Calculated properties

Compound	Symmetry	Method	Result
Nb<sub>2</sub>Si<sub>4</sub>C<sub>5</sub>	R-3m	optB88-vdW	D(E) averaged from about 0.4 eV below to about 0.4 eV above E<sub>F</sub> 0.219 states/eV per atom
InGaPSb	R3m	PBEsol	crystallographic density D<sub>x</sub> 5.204 g/cm^3; average nearest-neighbor distance 2.476 Å; length of lattice vector a 4.240 Å; unit-cell edge length c 20.74 Å; ⟨d<sub>NN</sub>⟩ (In site, 4-fold coordination) 2.639 Å